Calculated properties

With LDA, we obtain for HfCo3 in #221 (remark: doubtful) a cell volume per atom of 11.7 A^3/atom. With PET-MAD-S 1.6 (machine-learned potential), we obtain for Ti3RuCN3 in #99 a cell volume per atom of 9.7 A^3/atom. Calculations on CdHg3ZnS5 in #160 with PET-OMat-S (machine-learned potential) yield a cell volume per atom of 25.4 A^3/atom. With PBEsol, we obtain for Pt3Pd in I4/mmm a cell volume per atom of 14.9 A^3/atom. With PET-MAD-S 1.6 (machine-learned potential), we obtain for V5Au in Cmmm a cell volume per atom of 13.9 A^3/atom. Calculations on Pt2Al3 in #166 with MACE-MPA-0 (machine-learned potential) yield a cell volume per atom of 15.5 A^3/atom. Calculations on Co2NiMgC in #123 with SevenNet-0 (machine-learned potential) yield a cell volume per atom of 10.9 A^3/atom. Calculations on K3HCl2 in #164 (+0.75% uniaxial strain along [11-20]) with PBEsol yield a cell volume per atom of 28.0 A^3/atom.